* Mg substituting for one Si atom in the top layer of the Co/Si-terminated CoSi(100) surface: RPBE on rescaled rev-vdW-DF2 geometries (remark: the same calculation in rev-vdW-DF2 missed its lab check on pure metals; the clean slab may be magnetic) substitution energy of Mg for Si relative to bulk Mg and bulk Si 0.84 eV
* substitutional Si at a site 1.9 Å below the Pd(100) surface: rev-vdW-DF2 (remark: this method missed its lab check on pure metals) substitution energy of Si for Pd relative to bulk Si and bulk Pd -2.06 eV, energy of segregation from the corresponding site 3.9 Å deep to this site (negative if favorable) -0.07 eV